GFN1-xTB (tight binding) run on Pb6CdSe7 (space group I4/mmm), +1% biaxial strain in the (110) plane finished: energy relative to the unstrained cell = 3.585 meV/atom, mean in-plane stress, positive in tension = 2.059 GPa
r2SCAN meta-GGA run on B3PAsSb (space group Cm), +1.6% uniaxial strain along [100], other dimensions held finished: energy relative to the unstrained cell = 3.640 meV/atom, uniaxial stress, positive in tension = 5.130 GPa
EAM (force field) run on NiCu3Ag2 (space group P-3m1, no. 164), uniaxial [0001] strain of +1% finished: energy relative to the unstrained cell = 0.631 meV/atom, uniaxial stress, positive in tension = 1.457 GPa
rigid-ion Morse (force field) run on MgSc2GeO6 (space group P-3m1, no. 164), (0001) plane strained biaxially by +1.6% finished: energy relative to the unstrained cell = 3.885 meV/atom, mean in-plane stress, positive in tension = 2.801 GPa
MEAM (force field) run on MoPt2 (space group Immm, no. 71), (100)-plane biaxial strain: +1.6%, cell clamped out of plane finished: energy relative to the unstrained cell = 12.99 meV/atom, mean in-plane stress, positive in tension = 8.231 GPa
GGA-PBEsol run on MgZn2S2Se (space group P3m1), +1% biaxial strain in the (0001) plane, other dimensions held finished: energy relative to the unstrained cell = 1.866 meV/atom, mean in-plane stress, positive in tension = 1.491 GPa
GGA-PBEsol run on cubic TiS2 (space group Fd-3m, no. 227), shear strain of +2.25% between the [110] and [001] directions finished: energy relative to the unstrained cell = 1.186 meV/atom, shear stress = 0.911 GPa
PET-MAD-S 1.6+D3(BJ) (machine-learned potential) run on RbKBr2F2 (space group Cmcm, no. 63), (100)-plane biaxial strain: +3%, cell clamped out of plane finished: energy relative to the unstrained cell = 8.824 meV/atom, mean in-plane stress, positive in tension = 1.721 GPa
DFT-LDA run on 1T-VTe2 (space group P-3m1, no. 164), (0001) plane strained biaxially by -1.5% (remark: doubtful) finished: energy relative to the unstrained cell = 3.904 meV/atom, mean in-plane stress, positive in tension = -1.438 GPa
PET-OMat-S (machine-learned potential) run on KTaO3 (space group Pm-3m), +0.5% uniaxial strain along [110] finished: energy relative to the unstrained cell = 0.279 meV/atom, uniaxial stress, positive in tension = 1.361 GPa
MACE-MPA-0 (machine-learned potential) run on Fe4HfSi3 (space group P4/mmm, no. 123), (001)-plane biaxial strain: -3%, cell clamped out of plane finished: energy relative to the unstrained cell = 42.05 meV/atom, mean in-plane stress, positive in tension = -21.53 GPa
r²SCAN+D3(BJ) run on TeS2 (space group P-3m1, no. 164), (0001) plane strained biaxially by -1.5% finished: energy relative to the unstrained cell = 4.380 meV/atom, mean in-plane stress, positive in tension = -1.939 GPa
PET-OMAD-S+D3(BJ) (machine-learned potential) run on HfZrTiS6 (space group Cm, no. 8), +2.4% [010] uniaxial strain, lateral dimensions fixed finished: energy relative to the unstrained cell = 4.756 meV/atom, uniaxial stress, positive in tension = 3.214 GPa
r2SCAN meta-GGA run on ZrGeO4 (space group I41/a), -0.75% biaxial strain in the (001) plane finished: energy relative to the unstrained cell = 1.786 meV/atom, mean in-plane stress, positive in tension = -3.665 GPa
PET-OMat-S (machine-learned potential) run on HfCu2 (space group P6/mmm, no. 191), (0001) plane strained biaxially by +0.75% finished: energy relative to the unstrained cell = 0.735 meV/atom, mean in-plane stress, positive in tension = 1.020 GPa
GGA-PBEsol run on zinc-blende CdTe (space group F-43m), +2.25% shear strain between [110] and [001] finished: energy relative to the unstrained cell = 1.070 meV/atom, shear stress = 0.444 GPa
r²SCAN+D4 run on BaLaS2F (space group P4/nmm, no. 129), (100) plane strained biaxially by +1% finished: energy relative to the unstrained cell = 1.600 meV/atom, mean in-plane stress, positive in tension = 0.983 GPa
r2SCAN meta-GGA run on RbNaS (space group P4/nmm, no. 129), uniaxial [001] strain of +1% finished: energy relative to the unstrained cell = 0.178 meV/atom, uniaxial stress, positive in tension = 0.251 GPa
DFT-LDA run on CNH6F (space group R3m), +0.5% biaxial strain in the (0001) plane finished: energy relative to the unstrained cell = 0.038 meV/atom, mean in-plane stress, positive in tension = 0.240 GPa
GGA-PBEsol run on Cd3HgS2Se2 (space group R3m, no. 160), shear strain of +1.12% between the [0001] and [11-20] directions finished: energy relative to the unstrained cell = 0.141 meV/atom, shear stress = 0.152 GPa
GGA-PBEsol run on hexagonal CdS, (11-20) plane strained biaxially by +1% finished: energy relative to the unstrained cell = 1.229 meV/atom, mean in-plane stress, positive in tension = 0.816 GPa
r2SCAN meta-GGA run on Ga4N3As (space group P3m1, no. 156), (10-10) plane strained biaxially by +3% (remark: doubtful) finished: energy relative to the unstrained cell = 18.84 meV/atom
MACE-MPA-0 (machine-learned potential) run on Hf2CrN3 (space group Immm, no. 71), (001) plane strained biaxially by -0.75% finished: energy relative to the unstrained cell = 1.450 meV/atom, mean in-plane stress, positive in tension = -2.894 GPa
GGA-PBEsol run on TaNbCo2Si2 (space group P-4m2), -0.75% biaxial strain in the (001) plane finished: energy relative to the unstrained cell = 2.122 meV/atom, mean in-plane stress, positive in tension = -3.136 GPa
r²SCAN+rVV10 run on BaAl2O4 (space group P6322, no. 182), uniaxial [1-100] strain of +1.5% finished: energy relative to the unstrained cell = 1.139 meV/atom, uniaxial stress, positive in tension = 1.647 GPa
r2SCAN meta-GGA run on plattnerite (PbO2), (100) plane strained biaxially by +2.4% finished: energy relative to the unstrained cell = 7.695 meV/atom, mean in-plane stress, positive in tension = 3.636 GPa
r²SCAN+D4 run on AgZn2GaSe4 (space group I-42m, no. 121), uniaxial [110] strain of +1.2% finished: energy relative to the unstrained cell = 0.691 meV/atom, uniaxial stress, positive in tension = 0.787 GPa
mBEEF run on SrMgAl4 (space group P6/mmm, no. 191), uniaxial [11-20] strain of +2% (remark: doubtful: the k-mesh, or the interpolation on it, may be too coarse) finished: energy relative to the unstrained cell = 0.649 meV/atom, uniaxial stress, positive in tension = 1.096 GPa
GFN1-xTB (tight binding) run on fluorite-type NiSi2, (001) plane strained biaxially by +1% finished: energy relative to the unstrained cell = -0.251 meV/atom, mean in-plane stress, positive in tension = -0.068 GPa
DFT-LDA run on ZnWO4 (space group P2/c, no. 13), uniaxial [010] strain of +2% finished: energy relative to the unstrained cell = 1.955 meV/atom, uniaxial stress, positive in tension = 3.047 GPa
rigid-ion Morse (force field) run on Li2O (space group Fm-3m, no. 225), shear strain of +6.75% between the [001] and [110] directions finished: energy relative to the unstrained cell = 7.863 meV/atom, shear stress = 4.510 GPa
rev-vdW-DF2 run on Bi2S2Te (space group C2/m), -0.75% uniaxial strain along [100] finished: energy relative to the unstrained cell = 0.274 meV/atom, uniaxial stress, positive in tension = -0.406 GPa